Calculated properties

amorphous GeO2, one NH3 molecule, at one cell's bottleneck, centred 2.81 Å from the nearest atom of the undisturbed glass, closest contact H to O 2.24 Å, at the transition state; r²SCAN+rVV10 (remark: a learned potential made the glass; one of the path's saddles is unconfirmed, so the barrier may be too low; a lower path may be missing); net charge of the molecule from Bader analysis: 0.02 e; bond length (maximum over the molecule's bonds): 1.021 Å; max. atomic displ. (host atoms): 0.24 Å; strain energy stored in the glass: 0.06 eV
outward diffusion of H at the stepped Mo(321) surface, the most weakly bound atom of an adsorbed layer of 10.8 H atoms/nm² (6 per cell), with the others left on the surface, from its most stable site 2.15 to 4.3 Å deep to that up to 2.15 Å deep; rev-vdW-DF2 (remark: not checked against measurements; not the effective barrier, as the route passes a lower minimum that would trap the atom); ETS − EIS without zero-point energy: 0.30 eV
elementary step CHCHCCCHCHCC* + O* → CCHCCCHCHCC* + OH* on Rh(100); harmonic transition-state theory on rev-vdW-DF2 (remark: this method missed its lab check on barriers); log10 of the forward rate constant in site⁻¹ s⁻¹ at 200 °C and unit coverages: 0.3; log10 of the forward rate constant in site⁻¹ s⁻¹ at 300 °C and unit coverages: 2.4; log10 of the forward rate constant in site⁻¹ s⁻¹ at 400 °C and unit coverages: 4.0; log10 of the reverse rate constant in s⁻¹ at 300 °C, per site at unit coverages: 3.0
gaseous AlF2Br, name: bromodifluoroaluminium; G0W0@ωB97X-D3(BJ)//ωB97X-D3(BJ); vertical ionization energy from occupied level 1 (counted from the HOMO, degenerate levels as one): 11.9 eV
hydrogen interstitial defect in a-In-Si-O, In/Si = 14/1, 152-atom cell, configuration 6; HISS + transition-state theory with r²SCAN prefactors (remark: a learned potential made the glass; the activation energy is too high, to judge by measurements on In-Ga-Zn oxides); Ea(D) of the defect (q = +1, 100–400 °C): 1.53 eV; base-10 logarithm of the diffusivity prefactor D0 in cm²/s in the +1 charge state, 100–400 °C: 0.0
NTi₂ (space group No. 136), La diffusing by the vacancy mechanism, Ti-site substitutional–vacancy pair, vacancy also on the Ti site; PBEsol on r²SCAN geometries (remark: not checked against measurements; activation energies built on it missed their lab check); migration energy along [001]: 3.60 eV; upper bound on the migration barrier for three-dimensional diffusion: 4.11 eV; highest transition-state energy among the impurity hops, referenced to the ground-state impurity–vacancy complex: 3.60 eV
anation of [Mn(H₂O)₆]³⁺ by H₃SiO₄⁻ in aqueous medium to yield [Mn(H₃SiO₄)(H₂O)₅]²⁺ and H₂O, ligand, in any protonation state: silicate; PBE0-D3(BJ)/SMD//B3LYP-D4 with no outer waters (remark: the same calculation in ωB97M-V/SMD missed its lab check; the method's mean absolute error on like measurements is 10.0 log units); log stability constant (log₁₀ K) at 25 °C: 27.6
CH₃CH₂CH₃* → CH₃CHCH₃* + H*, Al/Cu-terminated η2-CuAl(001), axes b < c < a; optB88-vdW//rev-vdW-DF2 (remark: not checked against measurements); surface reaction energy ΔE, each adsorbate in its own cell: -0.12 eV